Ca2Ga2Se2S3 (space group P-3m1, No. 164) was studied in r²SCAN, where its crystal density equals 3.54 g cm⁻³, its energy above the lowest-energy combination of other phases equals 29 meV/atom and its cohesive energy of the solid equals 4.13 eV per atom.

Within r²SCAN, ScTi2Ga4 (space group I4/mmm) is found to have a crystal density of 5.92 g cm⁻³, an energy above the lowest-energy combination of other phases of -7 meV/atom, a cohesive energy of the solid of 4.11 eV per atom and a density of states at the Fermi level of 0.49 per eV per atom.

Within PBEsol, NbSn2 (space group Fddd, No. 70) is found to have a crystal density of 8.34 g cm⁻³, an energy above the lowest-energy combination of other phases of -46 meV/atom and a density of states at the Fermi level of 0.55 per eV per atom. Experiment gives it a density of 8.08 g/cm³.

zinc dihydroxide (space group P2_12_12_1, No. 19) was studied in r²SCAN+rVV10, where its crystal density equals 3.21 g cm⁻³, its energy above the lowest-energy combination of other phases equals 8 meV/atom and its cohesive energy of the solid equals 3.71 eV per atom. Experimentally, Zn(OH)2 (P212121) has a density of 3.053 g/cm³ (orthorhombic, 298 K).